Computed values

| Formula | Symmetry | Case | Theory | Remark | Calculated energy band gap [eV] |
|---|---|---|---|---|---|
| Pt2AgSe3 (platinum silver selenide) | P-3m1 | - | evGW0@r²SCAN | doubtful: the gap is so narrow that the bands may be crossed or inverted | 0.07 |
| Hf4MoPd | P4/mmm | (110) surface, 9.4 Å film | PBEsol | - | 0.00 |
| RbZnI3 (rubidium zinc iodide) | C2/m | - | PBEsol | - | 2.95 |
| TmH3 (thulium hydride) | P63/mmc | - | HSE06 | - | 0.00 |